First-principles data

[PET-OMat-S (machine-learned potential)] tetragonal BaCo2SbAs (I4mm): c44 = 43.48 GPa, Poisson's ratio ν_H in the Hill approximation = 0.275, polycrystalline longitudinal elastic wave velocity v_l = 3.713 km s⁻¹, isotropic aggregate V_S = 2.070 km s⁻¹, θ_D^el = 245.7 K
[HSE06] rhombohedral MgSnTe2 (R-3m): mean density of states in a window of roughly ±0.2 eV centred on E_F = 0.009 states/eV per atom
[PBEsol+DMFT] La2Rh2Ag (P2/m): largest screened d-shell local moment in the paramagnetic phase = 0.052 μB, largest instantaneous d-shell magnetic moment = 1.180 μB, mass enhancement m*/m = 1.057
[HSEsol+SOC] BaAgZn2Ga (Imm2), at 2 GPa: V/N = 21.5 Å³/atom